Computed values

Calculations on interstitial-type O defect near the boundary of non-crystalline ZrO2 on non-crystalline Al2O3 (z = 5.1 Å into a-Al2O3 (z = 0 at interface 2), nearest bonded atoms 2 O at q = +2 and 3 Al at q = -2) with TASK (remark: one site in one model; shallow levels aren't counted; the defect moves or rebonds away from this site; its depth differs with its charge) yield a stable charge with the Fermi level at the VBM of amorphous ZrO2 of 2 e and a stable charge with the Fermi level at the CBM of amorphous ZrO2 of -2 e.